DFT results

Ga5 In2 P6 Sb1 in R3m, rhombohedral, on the lattice of In2Ga5As6Sb / r2SCAN meta-GGA / average distance from each atom to its closest neighbor 2.467 Å / mean distance between the phosphorus site and the 4 closest atoms 2.516 Å
F2 Ge4 K1 Mg2 Na1 O10 in C2/m, monoclinic / r2SCAN meta-GGA / lowest zone-center optical phonon frequency (negative if imaginary) 61.76 cm⁻¹
KNa2Sb in R3m / DFT (PBEsol) / single-crystal elastic constant C33 14.78 GPa / single-crystal elastic constant C44 4.37 GPa / Voigt-Reuss-Hill Poisson ratio ν_VRH 0.227 / longitudinal acoustic velocity (polycrystalline average) 3.114 km s⁻¹ / transverse sound velocity v_t of the polycrystalline aggregate 1.850 km s⁻¹ / Debye characteristic temperature from elastic data 185.2 K
C1 N2 Nb4 Si1 in Pmm2, orthorhombic / DFT (PBEsol) / bulk modulus K 251 GPa
MgZn2SSe2 in Cm, on the lattice of CdZn2SSe2 / HSEsol / calculated min. direct gap 2.663 eV
Ba1 O3 Sn2 in C2/c, monoclinic / TASK / harmonic mean of the directional hole effective masses 0.826 mₑ
Na2MgZnAs2 in P-4m2 / PET-OMat-S (machine-learned potential) / lowest zone-center optical phonon frequency (negative if imaginary) 70.88 cm⁻¹
Ga2 Se1 Te2 in R3̄m, rhombohedral, on the lattice of Sb2SeTe2 / r²SCAN+rVV10 / lowest zone-center optical phonon frequency (negative if imaginary) -147.3 cm⁻¹
As1 Ge1 Te2 Ti2 in P4̄m2, tetragonal / DFT-LDA (remark: without LO-TO splitting) / highest optical phonon frequency at Γ 304 cm⁻¹
MoTiSe2Te2 in P2/m, on the lattice of HfTiSe2Te2 / rVV10 / lowest zone-center optical phonon frequency (negative if imaginary) 61.78 cm⁻¹
Cd2HgZn3Te6 in P3m1 / vdW-DF-C09 / calculated energy band gap 0.62 eV
Al3 Pt1 Ti1 W1 in Amm2, orthorhombic / HSE06 hybrid DFT / bulk modulus K 174 GPa
Cu2 Mg3 Zn1 in Cmmm, orthorhombic / r2SCAN meta-GGA / ΔH_f -0.07 eV per atom
Al2Tl2SSe3 in P3m1 / r2SCAN meta-GGA / lowest zone-center optical phonon frequency (negative if imaginary) 30.96 cm⁻¹
Ba1 Cd1 H1 P1 in P6₃mc, hexagonal, on the lattice of BaCaPH / DFT-LDA / calculated energy band gap 0.32 eV
Ba1 Ga4 Si3 in P4/mmm, tetragonal / HSE06 hybrid DFT / D(E) averaged from about 0.2 eV below to about 0.2 eV above E_F 0.208 states/eV per atom
Mo1 Pd4 in I4/m, tetragonal, +1% biaxial strain in the (001) plane / r2SCAN meta-GGA / D(E) averaged from about 0.2 eV below to about 0.2 eV above E_F 0.782 states/eV per atom / elastic strain energy 2.046 meV/atom / mean in-plane stress (negative in compression) 2.143 GPa
Cu2 P2 Zr1 in P3̄m1, trigonal, +1.5% uniaxial strain along [0001] / DFT (PBEsol) / average volume per atom 15.1 Å³ per atom
Al5 Rh3 in Cmm2, orthorhombic / PET-MAD-S 1.6 (machine-learned potential) / average volume per atom 14.1 Å³ per atom
Cd1 Hg1 Se4 Zn2 in P4̄2m, tetragonal / PBEsol+D3(BJ) (remark: doubtful: it includes the strain energy of another functional's geometry) / ΔH_f -0.43 eV per atom
C2 Lu2 Mg1 in P3̄m1, trigonal / PET-OMat-S (machine-learned potential) / ΔH_f -0.07 eV per atom
Pb3CdS2Se2 in R-3m / DFT-LDA / average volume per atom 24.4 Å³ per atom
Mg1 Pt7 in Fm3̄m, cubic / r2SCAN meta-GGA / room-temperature resistivity 10.8 micro-ohm cm
C1 Sc2 in P3̄m1, trigonal / revTPSS (remark: doubtful: it includes the strain energy of another functional's geometry) / ΔH_f -0.52 eV per atom